Simulation summary

According to ωB97M(2)//PBE0-D3(BJ), the gas-phase reaction Si3H8 + NH3 → SiH(SiH3)2(NH2) + H2 (remark: not checked against measurements; the barrier from the reactants' complex may be much higher) has an enthalpy of activation at 298 K (one step, relative to separated reactants) of 159.5 kJ mol⁻¹. At the rev-vdW-DF2 level, a parallel bilayer of MoSe2 on WSe2 in AbA AbA stacking (sites lettered from the bottom, anions in capitals, strained to a common lattice) (remark: not checked against measurements) shows a dipole potential step (upper vacuum relative to lower vacuum) of -19.6 mV. At the r2SCAN+rVV10 level, polar orthorhombic (Pca21) Hf0.5Zr0.5O2 ((011) film at 0% biaxial strain, one quasi-random Hf16Zr16O64 cell) shows an effective CN of Hf of 6.8, a mean bond length around Hf of 2.134 Å, an effective CN of Zr of 6.8, a mean bond length around Zr of 2.146 Å, an effective CN of O of 3.4 and a mean bond length around O of 2.138 Å. According to PBE0-D3(BJ)//ωB97X-D3(BJ), the gas-phase dissociative ionization e⁻ + LaCl2(OiPr) → LaCl(OiPr)⁺ + Cl + 2 e⁻ (remark: not checked against measurements) has a thermodynamic threshold energy at 0 K of 10.44 eV. At the B3LYP-D4/C-PCM level, the second transition state in the aqueous cleavage of the Si-O bond of Si(CH(CH3)2)(OH)2-OSiH3 (a cluster model of a low-k film or a silane's monolayer) by HF (3 further explicit waters, etchant at 1 mol/L, associative path; at this point: H transfer) shows a r(Si–O_leaving) of 1.885 Å and a magnitude of the imaginary vibrational frequency of 552 cm^-1. At the r2SCAN+rVV10 level, the reaction Si-C + H2O → Si-OH + H-C of one molecule with one Si-C bond in SiBCN glass (H atomic fraction 8%, model stoichiometry Si28B24N54C8H10) (at one 2.01 Å bond picked as typical, with the attacked Si bonded to 2 N and 2 C, and the leaving C to 4 Si at angles of 91°, 115° and 117° to the bond, in the product) (remark: the glass is a bond-switching model; other bonds change too) shows a Si–C distance for the scissile bond (attacked to departing atom) of 3.19 Å, an internuclear distance r between the attacked silicon and the oxygen of the attacking molecule of 1.67 Å, an internuclear distance r from the transferred H to the O of the attacking molecule of 2.08 Å and a distance between the leaving C and the transferred H of 1.09 Å. According to ωB97X-D3(BJ), gaseous GeH(GeH3) (name: (germyl)hydridogermanium) has a centre-to-ligand Ge–H distance of 1.587 Å, an internuclear separation R(Ge–Ge) of 2.466 Å and a Ge-Ge-H angle (at the central atom) of 89 degrees. According to HSE06 + one-dimensional multiphonon theory, N replacing O in baddeleyite-type hafnium dioxide (on the O site with 3 Hf neighbours at a mean 2.08 Å, net spin 1 μB at charge +2 and 0 μB at charge +1, in a metastable form at charge +2) (remark: one charge is never the lowest (negative U); the host also self-traps holes; from an extrapolated curve; such values missed their lab check badly, and real capture can be far faster) has a direct multiphonon-emission cross section for valence-band hole capture at room temperature, q = +1 of 1e-17 cm², a direct multiphonon-emission cross section for valence-band hole capture at 150 K, q = +1 of 1.4e-18 cm², a direct multiphonon-emission cross section for valence-band hole capture at 450 K, q = +1 of 2.5e-17 cm², a hole capture coefficient Cp at room temperature by direct multiphonon capture, initial charge state +1 of 6.7e-11 cm³/s and an apparent activation energy Eσ for hole capture at charge +1, from the cross-section near 300 K of 0.06 eV. At the B3LYP-D4/C-PCM level, the intermediate in the aqueous cleavage of the Si-H bond of SiHF2-H by water (3 further explicit waters, in pure water, associative path; at this point: adduct) (remark: a structure keeps a stray imaginary mode) shows a r(Si–H_leaving) of 1.483 Å, an interatomic distance between Si and O in the new bond of 1.709 Å and a bond angle between the newly attached and departing groups of 118 deg. At the r2SCAN+rVV10 level, monoclinic P21/c ZrO2 co-doped with Sc (12.5%) and Nb (12.5%) on the cation sublattice (stress-free, one quasi-random Zr24Sc4Nb4O64 cell) shows an effective CN of O of 3.4 and a mean bond length around O of 2.125 Å. At the DFT (PBEsol) level, F in an interstitial position in tetragonal Ru2Al3 in I4/mmm (remark: not checked against measurements) shows a defect formation energy relative to the lowest-energy F site at the Ru-rich limit where a native defect becomes spontaneous of 0.09 eV, a defect formation energy relative to the lowest-energy F site at the Al-rich limit where a native defect becomes spontaneous of 1.99 eV and an E_f − E_f,min for F sites at mid-range chemical potentials of 0.90 eV. At the HISS + transition-state theory with a kT/h prefactor level, a threefold-coordinated Ga atom with one dangling bond and three N neighbours, near the interface between SiO2 and the polar faces of GaN (0.7 Å into the GaN from interface 1, the Ga face, (0001), of GaN against SiO2, total charge 0, reaction: Ga• + H2O → Ga-OH + H) (remark: one path at one site in one model; the released atom ends up bonded, not free; an end point may not be fully relaxed; may include a change elsewhere in the stack; not checked against measurements) shows a log10(k_forward [s⁻¹]), ZPE included, at 125 °C of -7.6 and a log10(k_forward [s⁻¹]), ZPE included, at 400 °C of 1.0. At the r2SCAN+rVV10 level, an unsupported 4-cation-layer slab model of the rutile (P42/mnm) TiO2 (101) surface (bare) (remark: the same calculation in HSE06 missed its lab check; the k-mesh can miss a band edge) shows a mean bulk-based ionization potential (IP) of the top and bottom surfaces of 6.89 eV. At the RPBE level, a single Mo adatom on one layer of pseudomorphic Cu on Co(0001) (remark: the added element's arrangement is assumed) shows a nearest Cu neighbor distance at the minimum-energy binding site of 2.57 Å, an elevation above the unadsorbed surface's outermost atom at the energetically lowest site of 2.11 Å, a q_Bader at the most stable adsorption site of 0.39 e and an absolute Hirshfeld spin moment of the adatom at its most stable site of 4.05 μB. At the HSE06-D3//r2SCAN+rVV10 level, acetic acid adsorbed on β-Si3N4(0001) with 6.0 F and 6.0 NH per nm² (coverage 0.67 per nm², intact) (remark: not checked against measurements) shows an adsorption energy E_ads (negative = exothermic) of -0.64 eV. At the r2SCAN+rVV10 level, one Sb atom on suspended single-layer 1H-MoSe2 with one O substituting for Se on the upper side (remark: not checked against measurements; assumes that the spin changes freely) shows a penetration barrier from above, relative to the landing site of 4.55 eV and an energy barrier for penetration through the sheet from below, measured from the landing site of 4.38 eV.